Computed values

crystal	symmetry	case	method	remark	result
wurtzite GaN	-	Tc incorporated on the Ga sublattice, total spin moment of 2 μB in the +2 charge state and 1 μB in the +1 charge state	HISS	such values missed their lab check	lattice relaxation energy in charge state +2, starting from the relaxed structure of charge state +1 0.60 eV; Huang–Rhys factor for lattice relaxation after the charge-state change +1 → +2, evaluated in charge state +2 12; effective phonon energy at charge +2, +2/+1 configuration coordinate 46 meV; lattice relaxation energy in charge state +1, starting from the relaxed structure of charge state +2 0.60 eV; Huang–Rhys factor for lattice relaxation after the charge-state change +2 → +1, evaluated in charge state +1 12; effective phonon energy at charge +1, +2/+1 configuration coordinate 45 meV
Si4O5N2 on Si(001)	-	Si atom (bonded to 4 O at 1.59 to 1.78 Å; 1.7 Å from the defect's centre; 4.7 Å into the amorphous Si4O5N2 from the interface) at an N vacancy (charge +1; 3.7 Å into the amorphous Si4O5N2 from the interface) in a stack	HSE06 ΔSCF	atoms' shifts narrowly missed their lab check; one small model of the interface; atoms move off their sites; the frozen core made Si's shifts 12% too large in test molecules; includes this model's interface dipole	Si 2p core-level shift relative to the mean binding energy inside defect-free Si 5.81 eV
reaction in which peracetic acid oxidizes the Ge–Sn bond of the GeSn model cluster Ge(OH)3–SnH3 in water	-	3 additional explicit water molecules, 1 M etchant, stepwise oxidation	B3LYP-D4/C-PCM	this method missed its lab check; B3LYP-D4 and ωB97M-V disagree, so the saddle may be misplaced	ΔG(lower → upper point) at T = 25 °C using the barrier-determining pair from ωB97M-V 64.6 kJ/mol
amorphous In-Ga-Zn-O (In:Ga:Zn = 1:3:6)	-	O vacancy holding one H (charge 0; as H on metal; the missing O was bonded to 1 In and 2 Zn; nearest metals Zn at 1.8 Å, In at 2.2 Å, Zn at 2.5 Å, Zn at 2.8 Å and Zn at 3.0 Å)	HSE06 on r2SCAN geometries	not checked against measurements; a learned potential made the glass; it may ionize in a larger cell; this form is never the stable one in HSE06	RMS field spread σ_B of the whole In, Ga and H EPR hyperfine pattern about its center of gravity 22.1 mT; standard deviation of the complete electron paramagnetic resonance line shape from hyperfine coupling to all indium, gallium and hydrogen nuclei but the single largest contributor 14.1 mT; participation ratio P of the spin distribution (~150-atom cell, whole cell = 1) 0.059
gas-phase dissociative electron attachment e⁻ + MoO(Me-amd) → MoO + Me-amd⁻	-	Me-amd: N,N'-dimethylacetamidinato	r2SCAN-D4//ωB97X-D3(BJ)	not checked against measurements	0 K thermochemical threshold energy 2.82 eV
a bilayer of WSSe (S-W-Se from the bottom) on WSe2 in AbA AbA stacking	-	sites lettered from the bottom, anions in capitals, strained to a common lattice	rev-vdW-DF2	not checked against measurements	ΔV (top vacuum − bottom vacuum) 662.9 mV
one K atom on suspended single-layer 1H-WSe2 with a pair of neighbouring V_Se in the upper face	-	-	rev-vdW-DF2 on r2SCAN+rVV10 geometries	the same calculation in r2SCAN+rVV10 missed its lab check	−ΔE_ads at the most stable site, relative to the free atom 2.15 eV; saddle-point energy for permeation relative to the free atom 5.68 eV; energy at the global minimum site vs. adatom on the pristine sheet -1.26 eV; energy of the penetration transition state referenced to the adatom on the pristine sheet 6.57 eV
monoclinic hafnia	P21/c, no. 14	migration of the Br interstitial, path: the lowest for long-range travel within one plane, charge +1	r2SCAN	a rival form or path lies close; it may have changed its form; not checked against measurements	migration energy at +2% biaxial strain in the (001) plane 1.790 eV